| Crystal | Symmetry | Theory | Result |
|---|---|---|---|
| Y<sub>12</sub>Pd<sub>6</sub>In intermetallic | Im-3, #204 | DFT-r2SCAN | electric field gradient V<sub>zz</sub> at Y -2.37 ×10²¹ V/m²; quadrupole asymmetry parameter for yttrium 0.34; electric field gradient V<sub>zz</sub> at Pd -17.9 ×10²¹ V/m²; quadrupole asymmetry parameter for palladium 0.79; unsigned quadrupole coupling constant (QCC) of Pd 286 MHz; maximum palladium nuclear quadrupole resonance (NQR) frequency 78.1 MHz |
| Ti6VIr5 | Cmmm | DFT-r2SCAN | electric field gradient V<sub>zz</sub> at V 1.67 ×10²¹ V/m²; quadrupole asymmetry parameter for vanadium 0.02; unsigned quadrupole coupling constant (QCC) of V 2.10 MHz; maximum vanadium nuclear quadrupole resonance (NQR) frequency 0.449 MHz |
| SrGa<sub>2</sub> intermetallic | Imma, #74 | DFT-r2SCAN | electric field gradient V<sub>zz</sub> at Sr 2.98 ×10²¹ V/m²; quadrupole asymmetry parameter for strontium 0.05; unsigned quadrupole coupling constant (QCC) of Sr 22.0 MHz; maximum strontium nuclear quadrupole resonance (NQR) frequency 3.66 MHz; electric field gradient V<sub>zz</sub> at Ga -1.26 ×10²¹ V/m²; quadrupole asymmetry parameter for gallium 0.17 |
| barium holmium iron oxide (BaHoFe<sub>4</sub>O<sub>7</sub>) | P1, #1 | r²SCAN+U | electric field gradient V<sub>zz</sub> at Ba -8.80 ×10²¹ V/m²; quadrupole asymmetry parameter for barium 0.64; unsigned quadrupole coupling constant (QCC) of Ba 50.2 MHz; maximum barium nuclear quadrupole resonance (NQR) frequency 26.8 MHz |
| YIn<sub>2</sub>Bi intermetallic | P4/mmm, #123 | r²SCAN+rVV10 | electric field gradient V<sub>zz</sub> at Y -0.45 ×10²¹ V/m²; quadrupole asymmetry parameter for yttrium 0.00; electric field gradient V<sub>zz</sub> at In 11.1 ×10²¹ V/m²; quadrupole asymmetry parameter for indium 0.97; unsigned quadrupole coupling constant (QCC) of In 206 MHz; maximum indium nuclear quadrupole resonance (NQR) frequency 31.6 MHz |
| C<sub>13</sub>H<sub>13</sub>NO<sub>3</sub>S | P2<sub>1</sub>, #4 | r²SCAN+rVV10 | electric field gradient V<sub>zz</sub> at N -9.61 ×10²¹ V/m²; quadrupole asymmetry parameter for nitrogen 0.33; unsigned quadrupole coupling constant (QCC) of N 4.75 MHz; maximum nitrogen nuclear quadrupole resonance (NQR) frequency 3.95 MHz; electric field gradient V<sub>zz</sub> at S 2.36 ×10²¹ V/m²; quadrupole asymmetry parameter for sulfur 0.35 |
| FrRu2O8 | No. 166 | DFT-r2SCAN | electric field gradient V<sub>zz</sub> at Fr -5.57 ×10²¹ V/m²; quadrupole asymmetry parameter for francium 0.00; electric field gradient V<sub>zz</sub> at Ru -2.22 ×10²¹ V/m²; quadrupole asymmetry parameter for ruthenium 0.00; unsigned quadrupole coupling constant (QCC) of Ru 24.7 MHz; maximum ruthenium nuclear quadrupole resonance (NQR) frequency 7.42 MHz |
| InGa<sub>2</sub>Sn<sub>2</sub> intermetallic | P4/mbm, #127 | DFT-r2SCAN | electric field gradient V<sub>zz</sub> at In -3.34 ×10²¹ V/m²; quadrupole asymmetry parameter for indium 0.00; unsigned quadrupole coupling constant (QCC) of In 62.4 MHz; maximum indium nuclear quadrupole resonance (NQR) frequency 10.4 MHz; electric field gradient V<sub>zz</sub> at Ga -2.49 ×10²¹ V/m²; quadrupole asymmetry parameter for gallium 0.27 |
| Pr2Ni2Cd | P4/mbm | DFT-r2SCAN | electric field gradient V<sub>zz</sub> at Ni 4.42 ×10²¹ V/m²; quadrupole asymmetry parameter for nickel 0.06; unsigned quadrupole coupling constant (QCC) of Ni 17.3 MHz; maximum nickel nuclear quadrupole resonance (NQR) frequency 8.66 MHz; electric field gradient V<sub>zz</sub> at Cd 5.12 ×10²¹ V/m²; quadrupole asymmetry parameter for cadmium 0.00 |
| Ra2CeUO6 | Fm-3m | r²SCAN+U | electric field gradient V<sub>zz</sub> at Ra 0.00 ×10²¹ V/m²; electric field gradient V<sub>zz</sub> at Ce 0.00 ×10²¹ V/m²; electric field gradient V<sub>zz</sub> at U 0.00 ×10²¹ V/m²; electric field gradient V<sub>zz</sub> at O -1.97 ×10²¹ V/m²; quadrupole asymmetry parameter for oxygen 0.00; unsigned quadrupole coupling constant (QCC) of O 1.22 MHz |
| Y<sub>4</sub>MgPd<sub>5</sub> intermetallic | P4/mmm, #123 | DFT-r2SCAN | electric field gradient V<sub>zz</sub> at Mg 0.61 ×10²¹ V/m²; quadrupole asymmetry parameter for magnesium 0.00; unsigned quadrupole coupling constant (QCC) of Mg 2.95 MHz; maximum magnesium nuclear quadrupole resonance (NQR) frequency 0.886 MHz |
| Ti<sub>6</sub>Ir<sub>5</sub>Zn intermetallic | C2/m, #12 | DFT-r2SCAN | electric field gradient V<sub>zz</sub> at Zn 1.67 ×10²¹ V/m²; quadrupole asymmetry parameter for zinc 0.07; unsigned quadrupole coupling constant (QCC) of Zn 4.92 MHz; maximum zinc nuclear quadrupole resonance (NQR) frequency 1.47 MHz |
| rubidium vanadium bromide (Rb<sub>3</sub>V<sub>2</sub>Br<sub>9</sub>) | P6<sub>3</sub>/mmc, #194 | r²SCAN+U+rVV10 | electric field gradient V<sub>zz</sub> at V 7.06 ×10²¹ V/m²; quadrupole asymmetry parameter for vanadium 0.00; unsigned quadrupole coupling constant (QCC) of V 8.88 MHz; maximum vanadium nuclear quadrupole resonance (NQR) frequency 1.90 MHz |
| VRu<sub>3</sub> intermetallic | P6<sub>3</sub>/mmc, #194 | DFT-r2SCAN | electric field gradient V<sub>zz</sub> at V -1.69 ×10²¹ V/m²; quadrupole asymmetry parameter for vanadium 0.00; unsigned quadrupole coupling constant (QCC) of V 2.12 MHz; maximum vanadium nuclear quadrupole resonance (NQR) frequency 0.455 MHz; electric field gradient V<sub>zz</sub> at Ru 1.23 ×10²¹ V/m²; quadrupole asymmetry parameter for ruthenium 0.70 |
| strontium silver gallium germanide (SrAgGaGe<sub>2</sub>) | I-4m2, #119 | DFT-r2SCAN | electric field gradient V<sub>zz</sub> at Ga -5.90 ×10²¹ V/m²; quadrupole asymmetry parameter for gallium 0.00; unsigned quadrupole coupling constant (QCC) of Ga 24.4 MHz; maximum gallium nuclear quadrupole resonance (NQR) frequency 12.2 MHz; electric field gradient V<sub>zz</sub> at Ge -8.52 ×10²¹ V/m²; quadrupole asymmetry parameter for germanium 0.00 |
| lithium thorium selenide (Li<sub>8</sub>ThSe<sub>6</sub>) | R-3, #148 | DFT-r2SCAN | electric field gradient V<sub>zz</sub> at Th -2.00 ×10²¹ V/m²; quadrupole asymmetry parameter for thorium 0.00; unsigned quadrupole coupling constant (QCC) of Th 150 MHz; maximum thorium nuclear quadrupole resonance (NQR) frequency 45.0 MHz; electric field gradient V<sub>zz</sub> at Se -2.62 ×10²¹ V/m²; quadrupole asymmetry parameter for selenium 0.38 |